DFT results

When hexagonal InTe (P6̄m2, No. 187) is calculated with r2SCAN and r2SCAN+rVV10 (remark: signs depend on the cell's orientation), the ionic Pockels tensor component r22^ion is 0.32 pm/V. We ran r²SCAN on rhombohedral CdGaPS (R3m, No. 160) (remark: signs depend on the cell's orientation) and found that its ionic Pockels tensor component r33^ion is 0.13 pm/V, its ionic Pockels tensor component r22^ion is -0.27 pm/V, its ionic Pockels tensor component r51^ion is 0.12 pm/V and its ionic Pockels tensor component r13^ion is -0.15 pm/V.